Calculated properties

| Formula | Symmetry | Case | Method | Remark | Result |
|---|---|---|---|---|---|
| α-quartz SiO2 | P3221 | C on Si's site next to interstitial K, in its lowest form at each charge | HSE06 | not checked against measurements | Ω_rel at q = 0 27.6 Å3 |
| BN | F-43m | C on N's site next to Mg on B's site, charge -1, spin 1/2, about C3v symmetry, nucleus: B with 4 N at 1.54 to 1.57 Å, 3.73 Å from the atom with the most spin, mean of 3 alike | PBEsol on HSE06 geometries | - | isotropic ¹¹B hyperfine coupling constant 6.39 MHz; ¹¹B anisotropic hyperfine constant b (A∥ = a + 2b) 1.43 MHz; C_Q(¹¹B) -0.19 MHz; ∫(ρ↑ − ρ↓) dV over the atom's Voronoi cell 0.009 electrons |
| α-Al2O3 | R-3c | Bi on Al's site, net spin 1 μB at charge +1 and 0 μB at charge 0 | HSE06 | - | offset ΔQ of the potential energy curve minima for charge states +1 and 0 2.18 amu^½ Å; ΔR_max between charge states +1 and 0 0.12 Å |
| H-covered diamond(111) at 1 monolayer (H : top C = 1:1) | - | etch step (*C)3CH + H(g) → (*C)2CH2 + *C• (H• breaking the C-C back bond), computational cell spanning 0.88 nm² in the surface plane | HSE06-D3(BJ)//r²SCAN+rVV10 with a ωB97M-V cluster correction | r2SCAN+rVV10 missed its lab check on barriers; a lower path may exist; semilocal DFT tends to lower or remove radicals' barriers | activation energy E_a with respect to the adsorbed reactant state 2.32 eV; ΔE‡ measured from the separated reactants 2.39 eV; E_a (reverse) 0.70 eV; overall activation barrier ΔE‡ (largest uphill difference between any state and a subsequent one) 2.39 eV |
| interstitial W in amorphous HfO2 | - | total charge +3, E_F halfway between the band edges, sample mean over cells with the metal at each cell's lowest-energy site | r²SCAN+rVV10 on r²SCAN geometries | not checked against measurements; a learned potential made the glass | formation energy in the W-rich limit (bulk W reference) 1.80 eV; insertion energy relative to an isolated W atom -6.55 eV |
| carborundum | P6_3mc | Si-site Be impurity at the basal 90° Shockley partial dislocation with C core, 4H polytype, Burgers vector 1/3⟨1-100⟩, line along ⟨11-20⟩, glide plane (0001), core structure: glide set, with the double-period reconstruction, one defect per 12.3 Å of line | r2SCAN | - | nearest-neighbour distance of Be in the bulk, charge state -2 1.90 Å; Löwdin atomic charge on Be in the bulk (q = -2) 1.51 e |
| SiH3N(CH3)2 adsorbed on the Si-terminated NbSi2(10-12) surface pre-covered by 6.5 Br nm⁻² | - | 1.53 nm² of surface per periodic cell | rev-vdW-DF2 | the surface itself rearranges | d(C–N) in the adsorbate 1.46 Å; d(N–Si) in the adsorbate 1.73 Å; largest Si-H bond length inside the adsorbate 1.50 Å |
| Ga2O3 (amorphous) | - | reaction Ga-O + H2 → Ga-H + H-O of one molecule with one Ga-O bond, scission of a representative 1.92 Å bond, with 5 O around the attacked gallium and 3 Ga around the leaving oxygen, whose other bonds lie 113° and 115° from it | r²SCAN+rVV10 | barely checked against measurements; a learned potential made the glass; probably about 0.2 eV too low, to judge by coupled cluster on molecules; the search is unsure in glasses with a metal; reducing the cations instead may be far more favourable; a higher saddle may lie on the way | relative TS energy ΔE_TS (w.r.t. the gas-phase reactant and guest-free glass) 2.15 eV; energy barrier relative to the most stable pre-reaction complex at the bond 1.53 eV |
| NH2/NH-terminated β-Si3N4(0001) (6.0 NH2/nm², 6.0 NH/nm²) | - | etch step (*N)2(*NH)SiF + HF(g) + H2O(g) → (*N)2SiF2···*NH2 + H2O(g) (HF adding across the Si-N back bond (to *NH), with H2O as the proton's relay; biaxially strained by -2%), computational cell spanning 1.44 nm² in the surface plane | rev-vdW-DF2//r²SCAN+rVV10 | r2SCAN+rVV10 missed its lab check on barriers; other bonds change too | activation energy E_a with respect to the adsorbed reactant state 1.29 eV; ΔE‡ measured from the separated reactants 0.01 eV; reverse activation energy from an intermediate 0.75 eV; overall barrier height (greatest energy of any state above any preceding one, desorption steps included) 1.52 eV |
| Ir(111) surface with a quarter monolayer of fcc-hollow O ((2×2) ordered) after taking up 11.8 F per nm² | - | reaction F(g) → F(surface), simulation cell with a 1.02 nm² cross-section parallel to the surface | rev-vdW-DF2//r²SCAN+rVV10 | r2SCAN+rVV10 missed its lab check; a rebuilt layer, which a real surface needn't reach; r2SCAN+rVV10's magnetism here may be an artefact | mean reaction energy between zero coverage and this coverage -3.31 eV |
| gaseous BMe2(NiPr2) | - | name: (diisopropylamino)dimethylborane | B2GP-PLYP-D3(BJ)//ωB97X-D3(BJ) | not checked against measurements | ionization energy (adiabatic) 7.86 eV |
| reaction 1/2 [Cu(Me-amd)]2(g) + 1/2 CH3CH2OH(g) → Cu(s) + HMe-amd(g) + 1/2 CH3CHO(g) | - | HMe-amd: N,N'-dimethylacetamidine, Me-amd: N,N'-dimethylacetamidinate | r²SCAN+rVV10//rev-vdW-DF2 | this method missed its lab check, putting depositions too far uphill | reaction energy (electronic) -0.36 eV; reaction free energy ΔG(T = 200 °C, p_i = 1 bar for each gas) -0.88 eV; reaction free energy ΔG(T = 300 °C, p_i = 1 bar for each gas) -0.98 eV; reaction free energy ΔG(T = 400 °C, p_i = 1 bar for each gas) -1.08 eV |
| trisilylamine adsorbed on amorphous HfO2 with 6.7 F per nm² | - | adsorbed as the whole molecule, 0.84 per square nanometre | r²SCAN+rVV10 | one small patch, and a learned potential made the glass; the surface is metastable, as it has a lower form | slab deformation energy 0.29 eV; energy cost of distorting the adsorbate from its free geometry to its adsorbed geometry 0.37 eV; interaction energy of the deformed adsorbate and surface -1.74 eV; nonlocal dispersion component of E_ads -0.57 eV |
| Zn_Hf point defect close to the interface of amorphous HfO2 on amorphous In3GaZn2O8 | - | distance to interface 2 = 1.7 Å, in a-HfO2, O coordination number 6 | HISS | one site in one model; a metastable level in HSE06; involves a charge at which the stack's own anions bond to each other; not converged with the cell's size; the same calculation in HSE06 missed its lab check | (+2/+1) charge transition level above the a-In3GaZn2O8 VBM 2.32 eV |
| amorphous indium gallium oxide with an atomic In:Ga ratio of 2:1 | - | O atom (bonded to 3 In and 1 Ga; 2.96 Å from the defect) at an O vacancy (charge 0; the missing O was bonded to 2 In and 1 Ga; nearest metals In at 1.7 Å, Ga at 1.9 Å, In at 2.4 Å, In at 3.4 Å and In at 3.4 Å) | HSE06 on r²SCAN geometries | such values missed their lab check; a learned potential made the glass; it may ionize in a larger cell | C_Q(¹⁷O) 2.40 MHz |
| Ir substituting for one Si atom at a depth of 2.8 Å in Si/Ti-terminated C54-TiSi2(131) | - | axis convention a < b < c, Ir relaxes away from the substitutional site | RPBE on rescaled rev-vdW-DF2 geometries | the same calculation in rev-vdW-DF2 missed its lab check on pure metals | substitution energy of Ir for Si relative to bulk Ir and bulk Si 0.23 eV; impurity segregation energy, E(this site) − E(same site type 4.6 Å deep) -0.68 eV |
| gas-phase reaction Ru(tmm)(CO)2 + C6H5OH → RuH(OC6H5)(tmm)(CO)2 | - | second reactant: a molecular model of a phenolic hydroxyl; surface modeled: an oxidised carbon mask, or a resist; tmm: trimethylenemethane | transition-state theory with Eckart tunneling on PBE0-D3(BJ)//ωB97X-D3(BJ) | not checked against measurements; in ωB97M-V at 300 °C it's limited by the product's own Gibbs energy, so only an upper bound; a species has a lower, rearranged form; a lower saddle may exist; needs a change of spin, so may be far slower; the path was sought to a higher form of the product, so it may be slower; a species is a high-lying triplet, not what would really form | log₁₀ k_∞ at 100 °C (singlet PES, k_∞ in cm³ molec⁻¹ s⁻¹) -32.2; log₁₀ k_∞ at 200 °C (singlet PES, k_∞ in cm³ molec⁻¹ s⁻¹) -28.4; log₁₀ k_∞ at 300 °C (singlet PES, k_∞ in cm³ molec⁻¹ s⁻¹) -25.8; log₁₀ k_∞ at 400 °C (singlet PES, k_∞ in cm³ molec⁻¹ s⁻¹) -24.0 |
| InN(000-1)-(2×2)-In_ad, clean surface | - | reaction AlCl3(g) → AlCl2* + Cl* (dissociative adsorption; AlCl2 goes to the N rest atom and Cl to the In adatom) at an adatom and the nearest rest atom (bare In and bare N), cell cross-section 1.30 nm² parallel to the surface | r²SCAN+rVV10 | - | length of the newly formed Al-N bond in the product 1.86 Å; length of the newly formed Cl-In bond in the product 2.33 Å |
| a-InGaZnO (In:Ga:Zn = 1:4:1) | - | O atom (bonded to 1 In and 2 Ga; 3.34 Å from the defect) at interstitial H (charge -1; as a hydroxyl; nearest metals Ga at 2.5 Å, In at 2.7 Å, In at 2.8 Å, In at 3.2 Å and Ga at 3.2 Å) | LAK on r²SCAN geometries | such values missed their lab check; a learned potential made the glass; metals trap two of the electrons, and in HSE06 such forms are almost never as stable as charge +1; the sign means little, as η is near 1 | C_Q(¹⁷O) 4.70 MHz |
| ordered Hf0.5Zr0.5O2 | Pc | cobalt atom occupying a hafnium lattice site (Co_Hf), polar orthorhombic phase, Hf and Zr in alternate (001) planes, charge +1, spin 1, about C1 symmetry, nucleus: Zr with 7 O at 2.08 to 2.29 Å, 3.63 Å from the atom with the most spin | HSE06 | hardly checked against measurements for such a metal; a lower, rearranged state exists; the ground state is unsure; the isotropic part is numerically unsure by about 3 MHz; the isotropic part lacks core polarization | isotropic component of the ⁹¹Zr hyperfine tensor -2.41 MHz |
| hydroxyl-terminated MgO(111) slab with 13.1 bridging OH per nm², modified by substituting F for 3.3 OH per nm² | - | simulation cell with a 0.92 nm² cross-section parallel to the surface | HSE06//r²SCAN+rVV10 | - | highest occupied state of the slab's upper half relative to the vacuum level -5.42 eV; E_CBM − E_vac for the slab's top half -0.65 eV |
| diffusion of Re along the Σ3 (112) symmetric tilt grain boundary with a [1-10] tilt axis in bcc Mo | - | - | r2SCAN | this method missed its lab check | ΔE_sub of Re relative to the most stable Re state there 0.00 eV; relative stability of the Re_Mo–V_Mo pair (energy above the most stable Re state there) 2.60 eV |
| O vacancy with added N near the amorphous Al2O3/amorphous InGaZnO4 interface | - | 6.4 Å from interface 1 on the amorphous InGaZnO4 side | HSE06 | one site in one model; the defect moves or rebonds away from this site; a lower structure may be missing; the passivant doesn't stay bonded at the defect; includes a wider rearrangement of the stack; an unsure charge correction; its depth differs with its charge; not checked against measurements | binding energy E_b referenced to an isolated N atom, positive for a bound state, for the Fermi level at the valence band maximum of amorphous InGaZnO4 7.41 eV; detachment energy of nitrogen as a free atom when the Fermi level lies at midgap of amorphous InGaZnO4 3.47 eV |
| NH3-promoted aqueous-phase hydrolysis of the Ge-Si linkage in the Ge(OH)3-SiH3 cluster representing SiGe | - | 3 extra explicit H2O, [etchant] = 1 M, associative pathway | r²SCAN-D4/SMD//B3LYP-D4 | this method missed its lab check; ωB97M-V's barriers for Ge and SiGe are far above those from measured etch rates | maximum Gibbs energy rise from the reactants or any minimum to a later transition state at 25 °C 112.9 kJ/mol; log10(k_Eyring/s⁻¹) per bond at 25 °C with 1 mol/L etchant -7.0 |
| Ga vacancy near the interface of SiO2 on polar GaN | - | 3.9 Å into the GaN from interface 2, the N face, (000-1), of GaN against SiO2, at a site bonded to 4 N, Fermi level at the VBM of GaN, against α-Ga | r2SCAN | one site in one model; the defect moves or rebonds away from this site; not converged with the cell's size; not checked against measurements | ΔH_f (q = +2) 6.75 eV |
| initially bare Nb(110), after adsorbing 19.6 O per nm² | - | 0.92 nm² cell | rev-vdW-DF2//r²SCAN+rVV10 | a rebuilt layer, which a real surface needn't reach; r2SCAN+rVV10 missed its lab check on level shifts | Φ 4.68 eV; work function shift with respect to the unmodified surface -0.03 eV |
| the gas-phase dissociative ionization e⁻ + Ni(OH)(hfac) → Ni(hfac)⁺ + OH + 2 e⁻ | - | hfac: hexafluoroacetylacetonato | ωB97M-V//ωB97X-D3(BJ) | not checked against measurements | reaction threshold energy from thermochemistry at 0 K 11.71 eV |
| Si–N bond cleavage in the silicon nitride cluster model Si(NH2)(OH)2-N(SiH3)2 by F⁻ with NH4⁺ in aqueous solution | - | associative mechanism, 3 additional explicit waters, preformed etchant complex at 1 mol/L | r²SCAN-D4/SMD//B3LYP-D4 | this method missed its lab check; ωB97M-V's Si-N barriers are far below those from measured etch rates | maximum Gibbs energy rise from the reactants or any minimum to a later transition state at 25 °C 43.8 kJ/mol; log10 of the reaction rate per bond in 1/s from the Eyring equation at 25 °C with the preassociated etchant complex at 1 M 5.1 |
| TiO2 (rutile, P4₂/mnm, clean (110) surface) | - | ligand transfer O* + MoF6 → O-MoF5* + F*, which hands F to a top Ti atom (originally bonded to 5 O), simulation cell with a 1.15 nm² cross-section parallel to the surface | r²SCAN+rVV10 | not checked against measurements; sensitive to the slab's thickness | ΔE from the separated reactants to the product -1.80 eV; ΔE_rxn (separated reactants → product, most favourable site found) -2.12 eV |
| reaction HfCpCl3* + SiH3* → HfCpCl2* + SiH3Cl* on Si-terminated HfSi(210) (axes b < c < a) | - | - | rev-vdW-DF2 | this method puts whole depositions too far uphill | reaction energy at infinite separation of the adsorbed species 0.11 eV |
| rhodium monosilicide | Pnma | chromium atom occupying a rhodium lattice site (Cr_Rh) | PBEsol on r²SCAN geometries | not checked against measurements | solution energy of Cr relative to bulk Cr and bulk Rh 1.75 eV |
| Ru(cyclo[C(CH2CH2)CHCHCHCH])(EtCp) adsorbed on Al/Ru-terminated RuAl(110) | - | - | optB88-vdW//rev-vdW-DF2 | the same calculation in rev-vdW-DF2 missed its lab check; an adsorbate's ring lies on the surface, and has nearly left its metal | formation energy w.r.t. Ru(s) + CH4(g) + H2(g) 12.18 eV |